DFT results

compound, system, method, remark, result
nitrogen solute at the Σ11[1-10](113) symmetrical tilt grain boundary in face-centered cubic rhodium, one solute atom per 0.84 nm², PBEsol, the same calculation in r2SCAN missed its lab check, "segregation energy at the most stable site, relative to an interstitial site in bulk Rh (negative = favorable segregation) -0.44 eV"
N at the Rh(111)/TiN(111) coincidence interface with Ti-terminated TiN, "most stable interstitial site, one solute atom per 1.00 nm², matched at 16:13 surface cells, rotated by 13.9°, TiN strained by -0.4% and -0.4%", r²SCAN, "not checked against measurements; an idealized interface, with no sites tried inside the TiN", energy change on moving the solute from an interstitial site in bulk Rh to the segregation site -2.04 eV
N at the coincidence-lattice interface between Rh(111) and Si-terminated 3C-SiC(111), "one solute atom per 0.75 nm², matched at 4:3 surface cells, rotated by 30°, SiC strained by 0.7% and 0.7%", r²SCAN, "not checked against measurements; an idealized interface, with no sites tried inside the SiC", "segregation energy at the most stable site, relative to an interstitial site in bulk Rh (negative = favorable segregation) -1.06 eV"
oxygen at the coincidence-lattice interface of rhodium (111) with the tantalum-terminated (0001) face of WC-type TaN, "one solute atom per 1.00 nm², matched at 16:13 surface cells, rotated by 13.9°, TaN strained by 1.5% and 1.5%", PBEsol, "not checked against measurements; an idealized interface, with no sites tried inside the TaN", "segregation energy at the most stable site, relative to an interstitial site in bulk Rh (negative = favorable segregation) -3.65 eV"
carbon at the coherent heterophase boundary joining the (111) plane of rhodium to the (0001) plane of ruthenium, "most stable interstitial site, one solute atom per 0.75 nm², matched at 1:1 surface cells, rotated by 0°, Ru strained by -0.6% and -0.6%", r²SCAN, "not checked against measurements; an idealized interface, with no sites tried inside the Ru", energy change on moving the solute from an interstitial site in bulk Rh to the segregation site -0.08 eV